Relaxed structures from a DFT study of a Si vacancy near the interface of HfSiO4 on Si(001)

They can include metastable forms and reference structures, such as a clean host or a free molecule. Learned potentials proposed many of the starting structures, and made any amorphous part.

A periodic cell (H4Hf19O88Si122), relaxed in r2SCAN:
233
Lattice="10.8885 0 0 0 10.8885 0 -1.2979 0.0441 32.6726" pbc="T T T"
O 1.228 3.891 0.133
O 3.61 6.782 0.118
O 9.277 1.386 0.189
Si 0.276 5.183 0.504
Si 4.843 5.736 0.471
Si 5.637 10.205 0.486
Si 10.381 0.298 0.731
Si 8.131 2.459 0.666
Si 7.446 8.607 0.68
Si 2.304 2.836 0.812
Si 2.561 7.895 0.751
Si 6.506 1.2 1.809
Si 9.348 4.131 1.792
Si 6.467 6.826 1.851
Si 3.856 9.485 1.903
Si 9.212 9.526 1.934
Si 3.875 4.111 1.953
Si 1.067 1.355 2.107
Si 1.127 6.693 2.103
Si 5.222 2.645 3.209
Si 7.907 5.439 3.155
Si 5.136 8.105 3.339
Si 10.579 8.127 3.283
Si 2.495 10.832 3.307
Si 7.876 10.872 3.332
Si 10.595 2.78 3.355
Si 2.529 5.39 3.433
Si 3.849 1.339 4.646
Si 6.59 4.036 4.582
Si 9.22 6.763 4.633
Si 1.099 9.469 4.649
Si 9.239 1.359 4.689
Si 1.113 4.042 4.728
Si 6.521 9.489 4.677
Si 3.839 6.783 4.768
Si 2.469 2.653 6.044
Si 5.23 5.378 6.022
Si 10.612 5.414 6.017
Si 7.883 8.122 6.022
Si 10.626 10.848 6.019
Si 5.197 10.877 6.046
Si 7.905 2.716 6.055
Si 2.438 8.142 6.078
Si 1.095 1.31 7.413
Si 6.568 1.343 7.44
Si 3.837 4.03 7.381
Si 9.299 4.048 7.427
Si 1.076 6.739 7.402
Si 6.559 6.757 7.409
Si 3.805 9.544 7.407
Si 9.261 9.461 7.392
Si 5.178 8.16 8.724
Si -0.221 2.682 8.819
Si 5.168 2.698 8.781
Si 2.452 5.369 8.751
Si 7.934 5.403 8.774
Si -0.308 8.044 8.761
Si 2.432 10.866 8.806
Si 7.978 10.866 8.795
Si 3.821 6.767 10.049
Si 6.58 4.045 10.118
Si 1.06 9.402 10.06
Si 6.548 9.518 10.099
Si 9.378 1.296 10.236
Si 3.781 1.388 10.171
Si 1.138 4.032 10.226
Si 9.262 6.69 10.229
Si 5.279 5.539 11.392
Si 2.417 8.059 11.408
Si 5.149 10.892 11.434
Si 7.88 2.632 11.498
Si 7.889 8.162 11.471
Si -0.281 5.261 11.649
Si -0.15 10.696 11.582
Si 2.618 2.847 11.658
Si 3.632 9.629 12.674
Si 4.021 4.295 12.84
Si 6.483 6.91 12.823
Si 9.183 9.509 12.85
Si 6.446 1.351 12.867
Si 1.054 6.776 12.878
Si 9.196 3.802 13.034
Si 1.593 10.796 13.282
Si 1.913 2.099 13.812
Si 7.818 5.426 14.115
Si 5.089 8.398 14.147
Si 7.905 0.095 14.207
Si 2.576 5.574 14.207
Si -0.393 8.13 14.21
Si 5.28 2.901 14.273
Si 9.364 1.927 14.819
Si 1.198 3.992 15.239
Si 0.998 9.689 15.258
Si 3.668 1.698 15.446
Si 9.063 6.825 15.485
Si 3.827 7.018 15.568
Si 6.602 4.202 15.693
Si 6.508 9.637 15.662
Si -0.143 0.59 16.234
Si -0.446 5.252 16.459
Si 4.8 0.031 16.707
Si 8.412 3.03 16.704
Si 2.634 8.707 16.706
Si 5.567 6.013 16.761
Si 2.1 2.645 16.918
Si 7.288 7.655 16.88
H 9.705 0.055 17.151
O 0.938 1.447 17.159
O 9.489 4.17 17.23
O 3.746 9.791 17.427
O 0.479 6.056 17.534
O 8.294 2.008 17.94
O 5.24 0.946 18.012
O 1.931 8.363 18.149
H 5.209 5.707 18.165
O 2.341 3.079 18.453
O 7.588 7.64 18.493
Hf 0.57 7.144 19.147
Si 4.734 1.068 19.542
O 3.104 0.704 19.601
O -0.299 0.457 19.748
O 9.934 8.573 19.671
Hf 8.849 1.732 19.842
Hf 3.156 9.479 19.832
O 9.786 5.906 19.892
O 4.105 7.779 19.924
Hf 1.507 2.165 20.029
O -0.146 3.286 20.11
O 7.503 0.422 20.208
O 5.048 2.495 20.208
O 4.319 5.087 20.218
O 1.932 6.286 20.191
O 8.292 3.641 20.325
Hf 8.247 7.339 20.323
O 1.278 9.223 20.339
Si -0.223 9.85 20.43
O 5.187 10.594 20.379
Si 9.664 4.417 20.63
Si 3.496 6.431 20.627
Si 4.224 3.676 21.002
O 2.683 3.238 21.148
O 7.597 9.039 21.219
Si 6.609 10.411 21.357
O 7.055 6.258 21.615
O 1.373 0.98 21.881
O 9.327 1.673 22.032
O 3.177 9.807 22.01
O -0.648 9.927 21.988
O 9.888 4.777 22.204
O 3.592 6.682 22.2
O 9.292 7.41 22.297
O 4.903 3.933 22.486
O 5.724 9.284 22.537
O 6.893 0.62 22.568
Si 2.659 0.321 22.7
O 3.82 1.385 22.922
Si 8.019 1.696 23.05
Hf 7.331 8.05 23.143
Si 9.651 6.074 23.158
Hf -0.206 0.39 23.262
O 7.352 3.146 23.312
Hf 6.566 5.073 23.297
Hf 4.12 8.238 23.285
O 5.72 6.998 23.838
O 8.254 5.953 24.017
O 2.083 7.997 23.99
O 0.057 6.18 24.098
O 1.835 10.894 24.073
Hf 4.584 2.713 24.182
O 8.887 1.004 24.29
O 7.816 9.17 24.629
Si 1.336 6.818 24.837
O -0.256 10.023 24.912
O 5.699 1.339 24.993
O 5.649 4.412 25.154
O 2.426 5.664 25.198
O 3.958 9.214 25.157
O 3.032 3.13 25.328
Hf 1.732 9.431 25.694
Hf 8.853 10.339 25.769
Si 2.533 4.4 26.209
O 0.936 7.678 26.152
Si 5.909 1.111 26.559
Si 4.516 9.273 26.686
O 7.442 0.691 26.909
O -1.054 1.172 26.945
O 1.079 4.271 26.944
O 5.053 10.742 27.047
O 5.642 8.166 27.061
Hf 5.719 4.431 27.2
O 1.198 10.626 27.183
O 5.612 2.504 27.293
O 3.597 4.625 27.444
O 8.985 9.185 27.382
O 3.157 9.102 27.531
O 7.634 4.698 27.746
Si 0.211 0.765 27.813
O 1.142 1.996 28.399
Si 5.807 7.645 28.615
Hf 8.412 1.081 28.673
O 5.203 6.132 28.653
Hf 0.611 4.078 28.789
O 9.579 3.186 28.892
Si 8.49 8.878 28.883
Si 8.652 4.576 28.998
O 7.397 7.668 28.968
O 3.549 0.821 29.083
O -0.918 5.589 29.079
O -0.579 0.279 29.179
O 7.853 10.248 29.459
Si 2.317 1.675 29.586
O 5.256 3.789 29.58
O 4.924 8.558 29.594
Hf 3.697 5.028 29.721
O 1.625 5.698 29.663
Hf 3.359 9.757 29.693
O 7.179 2.053 29.785
O -1.076 8.483 29.813
O 2.417 3.29 29.898
O 1.625 8.757 29.943
O 7.733 4.526 30.344
Hf 0.176 6.985 30.424
Si 6.561 3.372 30.451
O 1.578 0.651 30.617
Hf 0.199 10.076 30.745
O 3.985 5.362 31.616
O 3.854 10.223 31.604
O -0.92 6.045 31.761
O 6.151 3.148 31.992
H 6.574 8.239 31.985
O 0.421 8.39 32.077
O -1.021 10.751 32.078
H 1.704 2.173 32.389

A periodic cell (H4Hf19O88Si122, charge -2), relaxed in r2SCAN:
233
Lattice="10.8885 0 0 0 10.8885 0 -1.2979 0.0441 32.6726" pbc="T T T"
O 1.167 3.972 0.107
O 3.552 6.846 0.078
O 9.226 1.461 0.166
Si 0.214 5.263 0.491
Si 4.788 5.805 0.456
Si 5.587 10.275 0.468
Si 10.33 0.378 0.716
Si 8.079 2.529 0.657
Si 2.515 7.959 0.745
Si 7.396 8.686 0.671
Si 2.241 2.922 0.799
Si 6.444 1.279 1.793
Si 9.282 4.223 1.768
Si 6.404 6.91 1.837
Si 3.809 4.194 1.945
Si 3.8 9.569 1.883
Si 9.158 9.613 1.924
Si 0.999 1.451 2.096
Si 1.066 6.773 2.091
Si 7.846 5.529 3.141
Si 5.157 2.728 3.196
Si 2.429 0.036 3.282
Si 7.817 0.072 3.322
Si 10.528 2.891 3.34
Si 5.079 8.195 3.329
Si 10.524 8.217 3.272
Si 2.466 5.478 3.429
Si 3.767 1.433 4.632
Si 6.519 4.13 4.56
Si 9.152 6.864 4.621
Si 1.038 9.571 4.633
Si 9.167 1.475 4.666
Si 1.033 4.156 4.735
Si 6.457 9.584 4.674
Si 3.774 6.878 4.758
Si 5.105 0.078 6.029
Si 10.569 0.088 5.982
Si 2.395 2.761 6.038
Si 7.817 2.815 6.039
Si 5.168 5.473 6.008
Si 10.537 5.546 6.033
Si 7.826 8.222 6.022
Si 2.376 8.246 6.065
Si 1.033 1.411 7.412
Si 6.439 1.454 7.412
Si 3.759 4.146 7.371
Si 9.205 4.157 7.403
Si 6.496 6.846 7.404
Si 0.999 6.905 7.422
Si 3.743 9.62 7.419
Si 9.202 9.617 7.351
Si 7.848 0.088 8.726
Si 2.384 5.507 8.73
Si 5.117 8.227 8.746
Si 2.386 0.076 8.813
Si -0.322 2.788 8.774
Si 5.057 2.801 8.793
Si 7.856 5.504 8.782
Si -0.341 8.3 8.774
Si 9.189 1.423 10.136
Si 6.473 4.132 10.124
Si 1.056 4.157 10.141
Si 3.732 6.872 10.101
Si 9.225 6.893 10.116
Si 6.496 9.606 10.092
Si 3.678 1.474 10.218
Si 1.002 9.652 10.197
Si 5.146 0.097 11.454
Si 7.851 2.807 11.495
Si -0.335 5.504 11.47
Si 5.113 5.52 11.453
Si 2.379 8.223 11.488
Si 7.854 8.239 11.467
Si -0.304 0.194 11.599
Si 2.275 2.807 11.666
Si 9.345 4.027 12.822
Si 6.458 6.896 12.811
Si 9.23 9.593 12.827
Si 3.743 9.657 12.774
Si 6.527 1.38 12.885
Si 3.82 4.154 12.871
Si 1.072 6.81 12.873
Si 0.69 1.729 13.284
Si 7.89 5.425 13.996
Si 2.34 0.166 14.07
Si -0.29 8.22 14.189
Si 5.138 8.328 14.173
Si 7.946 0.044 14.273
Si 5.171 2.753 14.253
Si 2.473 5.464 14.269
Si 9.73 1.499 14.947
Si 1.072 3.791 15.15
Si 9.176 6.788 15.412
Si 3.721 1.362 15.542
Si 6.718 4.028 15.518
Si 1.23 9.551 15.464
Si 3.943 6.829 15.56
Si 6.596 9.496 15.69
Si -0.353 5.185 16.413
Si -0.042 0.234 16.597
Si 8.604 2.905 16.565
Si 5.739 5.809 16.691
Si 7.403 7.508 16.841
Si 2.837 8.471 16.802
Si 4.967 10.764 16.826
Si 2.077 2.492 16.853
O 9.472 4.173 17.166
O 0.958 1.317 17.46
O 0.474 6.017 17.572
O 3.908 9.616 17.573
H 9.954 10.444 17.567
O 8.46 1.92 17.857
O 5.412 0.824 18.108
H 5.349 5.511 18.094
O 2.144 8.141 18.267
O 2.437 3.039 18.353
O 7.649 7.538 18.482
Hf 0.619 7.064 19.177
O 3.175 0.625 19.59
Si 4.801 0.988 19.583
O 9.977 8.492 19.707
O -0.299 0.398 19.786
Hf 8.87 1.675 19.787
Hf 1.522 2.048 19.834
Hf 3.226 9.381 19.794
O 9.814 5.833 19.915
O -0.119 3.206 20.066
O 4.162 7.703 20.13
O 7.532 0.364 20.209
O 5.102 2.424 20.238
O 8.322 3.571 20.31
O 4.32 5.022 20.256
O 1.932 6.217 20.308
Hf 8.281 7.267 20.304
O 1.325 9.221 20.294
Si -0.187 9.789 20.441
O 5.22 10.513 20.437
Si 9.704 4.332 20.617
Si 3.497 6.34 20.738
O 2.679 3.108 21.041
Si 4.207 3.581 20.983
O 7.626 8.969 21.221
Si 6.651 10.345 21.363
O 7.06 6.194 21.617
O 1.377 0.916 21.843
O 9.347 1.623 22.021
O 3.195 9.746 22.036
O -0.611 9.848 22.004
O 9.918 4.684 22.203
O 3.588 6.537 22.326
O 9.305 7.325 22.308
O 4.867 3.86 22.488
O 6.922 0.557 22.574
O 5.762 9.216 22.564
Si 2.655 0.272 22.67
O 3.808 1.341 22.922
Si 8.032 1.66 23.027
Hf 7.353 7.981 23.141
Hf -0.192 0.369 23.218
Si 9.658 5.98 23.153
O 7.353 3.104 23.278
Hf 6.551 5.024 23.263
Hf 4.125 8.191 23.269
O 5.746 6.945 23.851
O 8.261 5.849 24.011
O 2.059 7.985 23.98
O 0.062 6.112 24.102
O 1.835 10.873 24.06
Hf 4.538 2.68 24.174
O 8.892 0.986 24.283
O 7.85 9.111 24.627
Si 1.323 6.802 24.826
O -0.253 10.016 24.91
O 5.681 1.325 24.985
O 3.952 9.177 25.141
O 5.624 4.367 25.152
O 2.433 5.67 25.207
O 2.988 3.116 25.33
Hf 1.704 9.424 25.666
Hf 8.848 10.328 25.738
O 0.91 7.667 26.135
Si 2.514 4.397 26.203
Si 5.894 1.098 26.547
Si 4.495 9.262 26.669
O 7.427 0.675 26.892
O -1.07 1.188 26.93
O 1.058 4.29 26.938
O 5.027 10.735 27.034
O 5.631 8.169 27.057
Hf 5.695 4.415 27.181
O 1.191 10.64 27.165
O 5.608 2.486 27.295
O 3.581 4.616 27.439
O 8.973 9.194 27.376
O 3.14 9.094 27.521
O 7.611 4.711 27.729
Si 0.198 0.775 27.791
O 1.117 2.014 28.387
Hf 8.396 1.096 28.647
O 5.179 6.145 28.647
Si 5.789 7.654 28.611
Hf 0.587 4.103 28.782
O 9.558 3.208 28.877
Si 8.47 8.898 28.874
Si 8.631 4.598 28.981
O 7.379 7.685 28.968
O 3.508 0.837 29.071
O -0.94 5.611 29.065
O -0.598 0.293 29.157
O 7.831 10.269 29.445
Si 2.283 1.698 29.581
O 5.231 3.802 29.56
O 1.602 5.725 29.649
O 4.904 8.57 29.587
Hf 3.675 5.05 29.711
Hf 3.338 9.771 29.674
O 7.167 2.075 29.768
O -1.099 8.512 29.808
O 2.391 3.313 29.887
O 1.596 8.795 29.937
O 7.709 4.549 30.324
Si 6.538 3.392 30.43
Hf 0.16 7.027 30.421
O 1.535 0.702 30.627
Hf 0.164 10.123 30.753
O 3.939 5.412 31.602
O 3.821 10.263 31.576
O -0.97 6.119 31.74
O 6.105 3.192 31.964
H 6.522 8.323 31.973
O 0.372 8.451 32.066
O -1.068 10.824 32.06
H 1.642 2.261 32.375

A periodic cell (H4Hf19O88Si122, charge +2), relaxed in HSE06:
233
Lattice="10.8885 0 0 0 10.8885 0 -1.2979 0.0441 32.6726" pbc="T T T"
O 1.155 3.931 0.148
O 3.576 6.826 0.14
O 9.234 1.433 0.204
Si 0.224 5.237 0.49
Si 4.802 5.776 0.466
Si 5.595 10.25 0.486
Si 10.335 0.349 0.737
Si 8.087 2.507 0.654
Si 7.397 8.657 0.68
Si 2.236 2.884 0.813
Si 2.522 7.936 0.75
Si 6.454 1.248 1.787
Si 9.294 4.196 1.765
Si 6.416 6.878 1.844
Si 3.814 4.159 1.941
Si 3.812 9.533 1.896
Si 9.158 9.58 1.926
Si 1 1.421 2.126
Si 1.074 6.742 2.09
Si 7.853 5.491 3.128
Si 5.163 2.689 3.177
Si 7.817 0.037 3.307
Si 10.52 2.867 3.344
Si 5.085 8.155 3.324
Si 10.526 8.178 3.253
Si 2.441 10.881 3.278
Si 2.471 5.442 3.415
Si 6.523 4.088 4.534
Si 3.784 1.392 4.609
Si 9.16 1.437 4.649
Si 9.161 6.823 4.594
Si 1.045 9.52 4.606
Si 6.467 9.544 4.649
Si 1.048 4.12 4.72
Si 3.781 6.832 4.742
Si 10.578 0.046 5.926
Si 5.114 0.025 5.997
Si 2.414 2.717 6.001
Si 7.803 2.769 6.018
Si 5.176 5.424 5.974
Si 10.534 5.503 5.999
Si 2.379 8.195 6.037
Si 7.828 8.172 5.982
Si 1.039 1.362 7.341
Si 3.782 4.088 7.335
Si 9.22 9.571 7.28
Si 6.423 1.407 7.392
Si 9.197 4.118 7.354
Si 1.021 6.829 7.384
Si 6.495 6.802 7.356
Si 3.754 9.569 7.372
Si 7.842 10.886 8.649
Si 2.398 0.047 8.732
Si -0.3 2.752 8.685
Si 2.413 5.43 8.692
Si 7.841 5.451 8.727
Si 5.115 8.172 8.695
Si 10.526 8.225 8.69
Si 5.037 2.744 8.791
Si 9.183 1.417 10.016
Si 3.756 6.796 10.047
Si 9.195 6.857 10.04
Si 6.494 9.552 10.028
Si 1.056 4.08 10.087
Si 6.472 4.086 10.085
Si 1.098 9.528 10.073
Si 3.625 1.411 10.213
Si 10.359 10.71 11.222
Si -0.284 5.52 11.34
Si 5.164 0.064 11.373
Si 7.834 2.716 11.433
Si 5.091 5.435 11.419
Si 2.414 8.134 11.436
Si 7.807 8.158 11.405
Si 2.192 2.73 11.709
Si 9.316 4.087 12.629
Si 3.873 9.519 12.656
Si 6.488 1.352 12.831
Si 1.072 6.772 12.81
Si 6.478 6.771 12.769
Si 9.175 9.497 12.807
Si 3.78 4.096 12.857
Si 0.119 2.705 13.591
Si 7.913 5.366 14.054
Si -0.31 8.143 14.116
Si 2.608 10.832 14.077
Si 5.186 2.76 14.217
Si 2.503 5.504 14.219
Si 5.204 8.251 14.178
Si 7.886 10.897 14.178
Si 9.529 1.475 15.029
Si 1.098 3.996 15.322
Si 1.158 9.542 15.317
Si 9.121 6.823 15.417
Si 3.712 1.419 15.481
Si 6.668 4.036 15.562
Si 3.9 6.868 15.558
Si 6.587 9.515 15.67
Si -0.108 0.19 16.489
Si -0.444 5.284 16.522
Si 8.505 2.916 16.678
Si 5.683 5.851 16.703
Si 2.774 8.541 16.807
Si 4.938 10.788 16.809
Si 2.017 2.433 16.856
Si 7.365 7.545 16.881
O 0.932 1.235 17.232
O 9.415 4.189 17.166
O 3.883 9.648 17.432
H 9.939 10.364 17.472
O 0.409 6.112 17.608
O 8.419 1.92 17.926
O 5.367 0.829 18.085
H 5.3 5.495 18.089
O 2.02 8.261 18.204
O 2.352 2.951 18.334
O 7.669 7.547 18.474
Hf 0.618 7.142 19.255
O 3.18 0.652 19.598
Si 4.808 1.016 19.595
O 9.961 8.545 19.731
O -0.277 0.417 19.792
Hf 8.881 1.684 19.894
O 9.838 5.874 19.948
Hf 1.564 2.123 20.029
O 4.164 7.752 19.957
Hf 3.229 9.456 20.017
O -0.076 3.256 20.131
O 7.511 0.398 20.25
O 5.113 2.466 20.204
O 4.394 5.07 20.234
O 1.999 6.253 20.248
O 8.363 3.606 20.317
Hf 8.277 7.29 20.363
O 1.305 9.183 20.355
Si -0.193 9.819 20.488
O 5.218 10.556 20.465
Si 9.727 4.377 20.663
Si 3.565 6.405 20.669
Si 4.299 3.651 21.005
O 2.754 3.215 21.082
O 7.627 8.999 21.247
Si 6.652 10.37 21.423
O 7.089 6.231 21.642
O 1.418 0.961 21.878
O 9.349 1.645 22.042
O -0.598 9.904 22.039
O 3.203 9.798 22.084
O 9.928 4.727 22.239
O 3.665 6.677 22.234
O 9.33 7.363 22.3
O 4.943 3.902 22.498
O 6.942 0.584 22.618
O 5.766 9.248 22.588
Si 2.683 0.333 22.746
O 3.837 1.396 22.931
Si 8.055 1.679 23.079
Si 9.693 6.037 23.175
Hf 7.388 8.014 23.185
Hf -0.174 0.386 23.304
O 7.401 3.131 23.324
Hf 6.605 5.037 23.338
Hf 4.186 8.199 23.375
O 5.777 6.973 23.894
O 8.295 5.935 24.032
O 2.132 7.995 24.031
O 1.847 0.033 24.106
O 0.102 6.175 24.098
Hf 4.567 2.724 24.222
O 8.935 1.009 24.312
O 7.875 9.158 24.638
Si 1.361 6.822 24.86
O -0.233 10.037 24.943
O 5.671 1.343 25.018
O 5.655 4.395 25.158
O 2.45 5.674 25.227
O 3.974 9.241 25.194
O 3.013 3.138 25.352
Hf 1.737 9.438 25.734
Hf 8.867 10.341 25.802
Si 2.525 4.408 26.233
O 0.938 7.684 26.161
Si 5.908 1.125 26.579
Si 4.515 9.307 26.725
O 7.441 0.692 26.909
O -1.066 1.183 26.963
O 1.072 4.292 26.955
O 5.631 8.199 27.098
O 5.045 10.774 27.092
Hf 5.714 4.449 27.228
O 1.175 10.634 27.215
O 5.641 2.524 27.304
O 8.967 9.193 27.411
O 3.592 4.628 27.464
O 3.144 9.134 27.546
Si 0.198 0.784 27.834
O 7.621 4.741 27.761
O 1.123 2.02 28.412
Si 5.78 7.672 28.649
Hf 8.395 1.114 28.68
O 5.174 6.163 28.666
Hf 0.59 4.104 28.795
O 9.56 3.222 28.892
Si 8.461 8.91 28.91
Si 8.639 4.609 29.008
O 7.365 7.708 29.014
O 3.518 0.846 29.107
O -0.93 5.617 29.093
O -0.603 0.319 29.2
O 7.838 10.287 29.473
Si 2.289 1.702 29.603
O 5.251 3.83 29.571
O 4.882 8.577 29.618
Hf 3.671 5.051 29.725
O 1.605 5.725 29.667
Hf 3.327 9.785 29.703
O 7.169 2.087 29.799
O -1.104 8.521 29.837
O 2.392 3.316 29.907
O 1.584 8.796 29.956
Si 6.548 3.408 30.447
O 7.722 4.556 30.353
Hf 0.154 7.022 30.414
O 1.548 0.686 30.636
Hf 0.165 10.115 30.762
O 3.947 5.39 31.628
O 3.815 10.258 31.618
O -0.951 6.1 31.763
O 6.118 3.193 31.984
H 6.528 8.288 31.991
O 0.391 8.43 32.084
O -1.033 10.798 32.118
H 1.62 2.201 32.396

A periodic cell (H4Hf19O88Si122, charge -1, net moment 1 μB), relaxed in HSE06:
233
Lattice="10.8885 0 0 0 10.8885 0 -1.2979 0.0441 32.6726" pbc="T T T"
O 1.17 3.963 0.146
O 3.569 6.839 0.121
O 9.235 1.445 0.198
Si 0.222 5.254 0.516
Si 4.798 5.793 0.48
Si 5.594 10.266 0.498
Si 10.336 0.364 0.747
Si 8.091 2.517 0.671
Si 7.399 8.681 0.705
Si 2.243 2.913 0.828
Si 2.525 7.948 0.764
Si 6.455 1.268 1.809
Si 9.295 4.207 1.787
Si 6.415 6.896 1.859
Si 3.811 9.553 1.908
Si 3.816 4.184 1.966
Si 9.16 9.604 1.954
Si 1.003 1.442 2.123
Si 1.075 6.764 2.111
Si 5.166 2.714 3.206
Si 7.859 5.514 3.15
Si 2.439 0.024 3.294
Si 7.821 0.064 3.342
Si 5.089 8.179 3.346
Si 10.532 8.205 3.287
Si 10.535 2.882 3.366
Si 2.475 5.469 3.445
Si 3.778 1.418 4.637
Si 6.534 4.113 4.562
Si 9.165 6.845 4.627
Si 1.05 9.558 4.638
Si 9.172 1.463 4.684
Si 6.465 9.57 4.687
Si 1.048 4.148 4.753
Si 3.784 6.865 4.772
Si 5.108 0.063 6.035
Si 10.583 0.073 5.982
Si 2.41 2.744 6.041
Si 5.185 5.454 6.001
Si 10.55 5.539 6.045
Si 7.841 8.204 6.019
Si 7.82 2.801 6.05
Si 2.388 8.239 6.069
Si 9.225 9.589 7.34
Si 1.043 1.395 7.408
Si 6.441 1.431 7.416
Si 3.789 4.122 7.364
Si 9.218 4.141 7.401
Si 6.503 6.833 7.391
Si 1.019 6.901 7.427
Si 3.744 9.613 7.428
Si 7.862 0.051 8.695
Si 2.42 5.491 8.7
Si 5.127 8.213 8.732
Si 2.382 0.07 8.822
Si -0.311 2.769 8.767
Si 5.054 2.767 8.809
Si 7.864 5.492 8.762
Si -0.306 8.31 8.785
Si 9.211 1.365 10.102
Si 1.105 4.131 10.099
Si 6.474 4.126 10.1
Si 3.747 6.858 10.081
Si 9.224 6.901 10.076
Si 6.509 9.587 10.067
Si 3.647 1.463 10.248
Si 0.999 9.688 10.241
Si 5.155 0.074 11.418
Si 7.832 2.727 11.419
Si -0.266 5.533 11.368
Si 5.128 5.505 11.434
Si 7.87 8.228 11.447
Si 2.398 8.214 11.459
Si -0.289 0.259 11.676
Si 2.243 2.803 11.723
Si 9.397 3.993 12.616
Si 3.862 9.543 12.735
Si 3.828 4.156 12.845
Si 1.084 6.81 12.836
Si 6.564 6.786 12.774
Si 9.23 9.595 12.795
Si 6.506 1.361 12.859
Si 0.188 2.38 13.315
Si 2.466 0.045 13.984
Si 7.983 5.314 14.019
Si -0.311 8.193 14.135
Si 5.228 8.22 14.15
Si 5.171 2.757 14.221
Si 2.486 5.481 14.229
Si 7.894 10.89 14.23
Si 9.566 1.483 15.015
Si 1.041 3.873 15.169
Si 9.157 6.8 15.402
Si 1.193 9.555 15.36
Si 3.695 1.378 15.473
Si 6.69 4.018 15.529
Si 3.916 6.85 15.546
Si 6.565 9.491 15.68
Si -0.087 0.209 16.516
Si -0.407 5.218 16.451
Si 8.527 2.909 16.634
Si 5.707 5.828 16.672
Si 2.017 2.444 16.802
Si 7.379 7.519 16.843
Si 2.782 8.518 16.774
Si 4.922 10.785 16.799
O 9.432 4.178 17.168
O 0.936 1.256 17.34
O 3.858 9.649 17.52
H 9.947 10.394 17.502
O 0.449 6.025 17.587
O 8.406 1.942 17.925
O 5.384 0.818 18.087
H 5.346 5.479 18.068
O 2.097 8.185 18.231
O 2.365 2.999 18.291
O 7.675 7.514 18.463
Hf 0.623 7.081 19.191
O 3.181 0.644 19.588
Si 4.81 0.996 19.578
O 9.979 8.503 19.713
O -0.297 0.402 19.777
Hf 8.872 1.681 19.841
Hf 3.221 9.404 19.811
Hf 1.545 2.081 19.882
O 9.832 5.844 19.937
O 4.169 7.72 20.04
O -0.101 3.22 20.097
O 7.524 0.376 20.234
O 5.113 2.438 20.215
O 4.359 5.042 20.245
O 8.345 3.589 20.341
O 1.969 6.232 20.272
Hf 8.283 7.271 20.315
O 1.323 9.214 20.296
Si -0.184 9.798 20.445
O 5.222 10.528 20.436
Si 9.723 4.348 20.646
Si 3.532 6.369 20.698
O 2.716 3.149 21.024
Si 4.251 3.607 20.98
O 7.62 8.972 21.22
Si 6.649 10.351 21.382
O 7.079 6.208 21.629
O 1.391 0.935 21.841
O 9.348 1.628 22.04
O 3.202 9.763 22.029
O -0.598 9.867 22.003
O 9.942 4.704 22.224
O 3.625 6.603 22.275
O 9.312 7.338 22.304
O 4.896 3.87 22.484
O 6.933 0.559 22.594
O 5.768 9.232 22.569
Si 2.664 0.287 22.672
O 3.807 1.361 22.925
Si 8.039 1.66 23.053
Hf 7.365 7.992 23.148
Hf -0.184 0.372 23.238
Si 9.673 6.005 23.162
O 7.365 3.104 23.301
Hf 6.574 5.028 23.286
Hf 4.144 8.207 23.297
O 5.758 6.957 23.853
O 8.275 5.874 24.016
O 2.094 7.983 24.004
O 0.071 6.148 24.108
O 1.837 10.877 24.051
Hf 4.545 2.693 24.186
O 8.911 0.987 24.295
O 7.874 9.114 24.63
Si 1.335 6.813 24.845
O -0.243 10.03 24.917
O 5.665 1.331 25.005
O 5.636 4.375 25.152
O 2.428 5.67 25.226
O 3.956 9.203 25.167
O 3 3.131 25.337
Hf 1.716 9.437 25.683
Hf 8.857 10.325 25.76
O 0.92 7.684 26.143
Si 2.521 4.399 26.221
Si 5.899 1.106 26.562
Si 4.493 9.282 26.698
O 7.431 0.673 26.898
O 9.815 1.181 26.955
O 1.073 4.281 26.959
O 5.617 8.18 27.08
O 5.032 10.751 27.062
Hf 5.705 4.426 27.197
O 1.189 10.66 27.163
O 5.63 2.5 27.301
O 3.592 4.619 27.45
O 8.974 9.195 27.396
O 3.134 9.12 27.537
O 7.616 4.721 27.746
Si 0.198 0.776 27.813
O 1.111 2.012 28.416
Si 5.78 7.658 28.629
Hf 8.397 1.096 28.661
O 5.177 6.147 28.659
Hf 0.587 4.101 28.799
O 9.557 3.209 28.885
Si 8.47 8.899 28.892
Si 8.633 4.594 28.995
O 7.368 7.698 28.983
O 3.497 0.836 29.11
O -0.937 5.603 29.089
O -0.596 0.289 29.175
O 7.839 10.272 29.461
Si 2.273 1.696 29.611
O 5.24 3.81 29.58
O 4.891 8.563 29.606
Hf 3.676 5.044 29.735
O 1.6 5.72 29.67
Hf 3.338 9.774 29.711
O 7.171 2.077 29.779
O -1.103 8.506 29.828
O 2.387 3.312 29.903
O 1.592 8.807 29.958
O 7.715 4.544 30.337
Si 6.547 3.39 30.445
Hf 0.152 7.019 30.44
O 1.526 0.704 30.656
Hf 0.159 10.118 30.774
O 3.937 5.401 31.627
O 3.824 10.259 31.612
O -0.962 6.108 31.769
O 6.125 3.183 31.98
H 6.53 8.321 32.01
O 0.389 8.436 32.083
O -1.06 10.797 32.104
H 1.636 2.248 32.401
